| formula | space group | system | method | remark | result | experimental value |
|---|---|---|---|---|---|---|
| GaB3N2P2 | P21/m | - | PBE+D3 | - | calculated E_gap 0.00 eV | - |
| ZrIn2N2S2 | P-6m2, hexagonal | at p = 4 GPa | SevenNet-l3i5 (machine-learned potential) | - | volume per atom 17.5 Å^3/atom | - |
| SnTiS4 | - | free-standing 2D crystal, strained +2.4% along both in-plane axes | PW91 | - | valence band maximum below the vacuum level 6.64 eV | - |
| GaTlTe2 | I4/mcm, tetragonal | -4.5% strain applied along the [001] axis | r2SCAN | - | calculated direct gap Eg,dir 0.733 eV | - |
| TiMnCl6 | - | free-standing 2D crystal, strained -2.4% along both in-plane axes | PBE+D2 | - | total magnetic moment per atom 0.62 μB per atom | - |
| Zn2Mg2SeTe3 | Pmm2, orthorhombic | applied [001]–[010] shear of +3.6% | PET-MAD-S 1.6 (machine-learned potential) | without LO-TO splitting | maximum zone-center phonon frequency (no LO-TO splitting) 286 cm^-1 | - |
| Al5GaP5Sb | Cm, monoclinic | fixed GaAl5P5As cell | PBE | - | average distance from each atom to its closest neighbor 2.372 Å; average of the 4 shortest interatomic distances from the Sb site 2.570 Å | - |
| NiI2 | C2/m, monoclinic | -2.4% strain applied along the [100] axis | r2SCAN+rVV10 | - | total magnetic moment per atom 0.00 μB per atom | - |
| Sn5Si6 | C2/c, monoclinic | at p = 4 GPa | PBE | - | electronic density of states near the Fermi level (within about 0.4 eV) 0.455 states/eV per atom | - |
| ordered MoSe0.5S1.5 | - | free-standing 2D crystal, uniaxially strained by -1.2% along a shortest lattice vector | PBEsol | - | in-plane strain perpendicular to the loading direction 0.265 % | - |
| Sr2NiWO6 | P4/mbm | - | SCAN | doubtful: it includes the strain energy of another functional's geometry | energy relative to the I4/m ordering 123.1 meV/atom | - |
| CuPt-ordered Ga0.5Al0.5As | R3m, rhombohedral | -4.5% strain applied along the [0001] axis | GFN1-xTB (tight binding) | without LO-TO splitting | maximum zone-center phonon frequency (no LO-TO splitting) 345 cm^-1 | - |
| LaCuS2 | P21/c | +2% uniaxial strain along [010] | PBEsol | - | mh* (harmonic average over directions) 0.447 m_0; strain energy Es 2.756 meV/atom; uniaxial stress (+ tensile, − compressive) 2.264 GPa | - |
| SnZrSr2O6 | Pmm2, orthorhombic | - | MACE-MPA-0 (machine-learned potential) | - | volume per atom 14.3 Å^3/atom | - |
| GeSi2 | C2/m, monoclinic | ε_biax = -1.5% in the (001) plane | SevenNet-0 (machine-learned potential) | - | strain energy Es 4.399 meV/atom; avg. in-plane stress (+ = tension) -2.223 GPa | - |
| Sn3InAu | Cc, monoclinic | -1.5% strain applied along the [001] axis | RPBE | - | electronic density of states near the Fermi level (within about 0.2 eV) 0.402 states/eV per atom | - |
| SnMg2SiN4 | I-4, tetragonal | ε_biax = +1% in the (001) plane | PET-OMAD-S (machine-learned potential) | - | volume per atom 12.3 Å^3/atom | - |
| Sn2KCsCl6 | P4/mmm, tetragonal | - | PBE | doubtful: it includes the strain energy of another functional's geometry | ΔEf -1.44 eV per atom | - |
| AlN | Fm-3m, cubic | - | r2SCAN | - | G_Hill 239.9 GPa; Hill Young's modulus EH 558.5 GPa; elastic tensor component C11 472.0 GPa; elastic tensor component C12 179.7 GPa; elastic tensor component C44 334.3 GPa | AlN (P63mc): shear modulus 130 GPa, Young's modulus 300 GPa (ceramic, 95% purity, zero open porosity) |
| Fe2N3 | P-3m1, trigonal | - | PET-OMat-S (machine-learned potential) | - | elastic tensor component C44 90.33 GPa; νH 0.345; polycrystalline longitudinal sound velocity 8.180 km/s; aggregate shear-wave velocity VS 3.978 km/s; Debye temperature (elastic) 665.2 K | - |
| ordered Sc0.5Ga0.5N | P4/mmm, tetragonal | - | r2SCAN | - | G_Hill 149.9 GPa; Hill Young's modulus EH 364.4 GPa; elastic tensor component C11 446.7 GPa; elastic tensor component C12 59.70 GPa; elastic tensor component C13 139.6 GPa; elastic tensor component C33 353.8 GPa | - |
| ordered Hf0.5Ti0.5Si2 | Amm2, orthorhombic | - | PBE | - | volume per atom 15.4 Å^3/atom | - |
| AlScO3 | R3m, rhombohedral | -1% strain applied along the [11-20] axis | PBEsol | - | average lateral strain 0.326 % | - |
| AlGaCu2O4 | C2/m, monoclinic | ε_biax = -1.5% in the (001) plane | PBE | doubtful | avg. in-plane stress (+ = tension) -5.636 GPa | - |